First-principles data

SrMgAg5 (space group I-4m2), (100) surface, 3.6 Å film
functional: MACE-MPA-0 (machine-learned potential)
surface energy: 0.75 J m-2

Pd3AsSe(001) slab (space group C2/m, monoclinic), film thickness 19.2 Å
functional: HSE03
remark: doubtful: it includes the strain energy of another functional's geometry
surface energy: 0.45 J m-2

D019 Co3Ti(0001) slab, film thickness 8.2 Å
functional: MACE-MPA-0 (machine-learned potential)
surface energy: 2.04 J m-2

CrNb2Ta2N5(110) slab (space group I4mm, tetragonal), film thickness 4.3 Å
functional: r2SCAN+rVV10
remark: not the ground state; doubtful: it includes the strain energy of another functional's geometry
surface energy: 1.68 J m-2

Ba2InPbP (space group P21/m), (010) surface, 9.5 Å film
functional: WC
remark: doubtful: it includes the strain energy of another functional's geometry
surface energy: 0.60 J m-2

CaCu2Al (space group R3m), (11-20) surface, 6.3 Å film
functional: DFT (r2SCAN)
surface energy: 1.17 J m-2

Al5Cu4Rh(110) slab (space group P4/m, tetragonal), film thickness 9.3 Å
functional: MACE-MPA-0 (machine-learned potential)
surface energy: 1.39 J m-2

SrTiO3 (space group R-3), (10-11) surface, 17.8 Å film
functional: DFT (r2SCAN)
surface energy: 0.76 J m-2